WSSe (space group No. 187), I substitutional on S, 1 in 8 by vdW-DF-cx (remark: doubtful: it includes the strain energy of another functional's geometry) → substitution energy 2.2 eV
TiVRu (space group No. 107), W substitutional on Ti, 1 in 9 by PET-OMAD-S (machine-learned potential) → substitution energy 0.8 eV
Ba<sub>3</sub>NF<sub>3</sub> (space group No. 11), Se substitutional on N, 1 in 4 by DFT (LDA) (remark: doubtful: it includes the strain energy of another functional's geometry) → substitution energy -1.0 eV
In3Sn (space group P4/mmm), Pb substituting for Sn, 1 in 8 by PET-OMat-S (machine-learned potential) (remark: doubtful) → substitution energy 0.0 eV
ordered Ga<sub>0.25</sub>Al<sub>0.75</sub>As<sub>0.5</sub>Sb<sub>0.5</sub> (space group No. 156), Cd substitutional on Ga, 1 in 4 by MACE-MPA-0 (machine-learned potential) → substitution energy 0.4 eV
MgZr<sub>3</sub>N (space group No. 221), P substitutional on N, 1 in 8 by DFT-r2SCAN → substitution energy 2.5 eV
Sb<sub>2</sub>AsS<sub>2</sub> (space group No. 12), Al substitutional on As, 1 in 6 by rev-vdW-DF2 (remark: doubtful: it includes the strain energy of another functional's geometry) → substitution energy 0.5 eV
Mn<sub>2</sub>CoAl (space group No. 216), Li substitutional on Co, 1 in 8 by r²SCAN+rVV10 (remark: doubtful) → substitution energy 1.2 eV
CoNi<sub>3</sub>Al<sub>2</sub> (space group No. 99), Zn substitutional on Al (next to 4 Co and 4 Ni), 1 in 8 by MACE-MPA-0 (machine-learned potential) → substitution energy 1.1 eV
Hf<sub>2</sub>ZrSnSe<sub>8</sub> (space group No. 10), As substitutional on Se (site 3 of 4), 1 in 16 by MS0 (remark: doubtful: it includes the strain energy of another functional's geometry) → substitution energy 1.8 eV
V<sub>2</sub>Ir<sub>3</sub>Al (space group No. 123), Sn substitutional on Al, 1 in 4 by MS-PBEl (remark: doubtful: it includes the strain energy of another functional's geometry) → substitution energy 2.4 eV
SrH12O6Cl2 (space group P321), Br substituting for Cl, 1 in 4 by r²SCAN+D3(BJ) → substitution energy 0.4 eV
chalcopyrite CdSiAs<sub>2</sub>, S substitutional on As, 1 in 16 by r²SCAN+D3(BJ) → substitution energy 0.4 eV
In<sub>5</sub>S<sub>7</sub> (space group No. 12), Te substitutional on S (site 3 of 4), 1 in 21 by PET-OMat-S (machine-learned potential) → substitution energy 0.6 eV
Cd2HgSe3 (space group I-4m2), As substituting for Se (next to 4 Cd), 1 in 15 by SevenNet-l3i5 (machine-learned potential) → substitution energy 1.5 eV
alpha-Ta<sub>2</sub>C (space group No. 164), Sc substitutional on Ta, 1 in 18 by DFT-r2SCAN → substitution energy 0.5 eV